DFT results

(10-11) BaZn2Bi2 surface (P-3m1), 7.2 Å film by HSE06 hybrid DFT => electron affinity 3.31 eV
(110) Ca3Mg4Sc surface (P4/mmm), 5.3 Å film by r2SCAN meta-GGA => work function 3.09 eV
Mg3Au2Zn (P4/mmm) by SevenNet-0 (machine-learned potential) (remark: without LO-TO splitting) => highest zone-center phonon 230 cm⁻¹
(11-20) wurtzite cadmium monoxide surface, 3.6 Å film by DFT (PBEsol) => computed band gap 1.29 eV; vs expt.: bulk CdO (Fm-3m): optical gap = 2.2 eV
LaScNi2Ga2 (P-3m1) by r2SCAN+rVV10 => density of states within about 0.2 eV of the Fermi level 0.807 states/eV per atom
ordered Sn0.5Ge0.5Se (P3m1), neutral vacant germanium site (Vac_Ge) (site 2 of 3), 36-atom cell, from the pure elements by AM05 (remark: doubtful: it includes the strain energy of another functional's geometry) => formation energy 0.47 eV
L12 Ni3Sn (Pm-3m), (111) surface, 4.2 Å film by r2SCAN meta-GGA => surface energy 1.49 J/m²
(10-10) SrPt2CuSi2 surface (P-3m1), 3.6 Å film by r2SCAN+SOC (remark: doubtful: it includes the strain energy of another functional's geometry) => surface energy 1.66 J/m²